DFT results

DFT-LDA predicts that the point defect Vac(Sc)[0] in ScNiAl (space group P31m, trigonal) (27-atom cell, from the pure elements) (remark: doubtful: it includes the strain energy of another functional's geometry) has a ΔE_f of 3.63 eV.

HSE gives the point defect Vac(K)[0] in K₂RuBr₆ (space group C2/m, monoclinic) (36-atom cell) a calculated energy separation between the highest filled and lowest empty states of 0.475 eV, a total magnetization of the cell of 9 Bohr magnetons and a highest spin moment of any atom of 2.126 Bohr magnetons.

r²SCAN gives a (010) slab of ZrNb₂C₃ (space group Immm, orthorhombic) (4.5 Å film) an electronic DOS in a window of about ±0.2 eV centered on the Fermi energy of 0.388 states/eV per atom.

GGA-PBEsol gives the point defect Se(I) in MgH₄O₂I₂ (space group C2/m, monoclinic) (1 in 6) a total magnetization of the cell of 1 Bohr magnetons and a highest spin moment of any atom of 0.554 Bohr magnetons.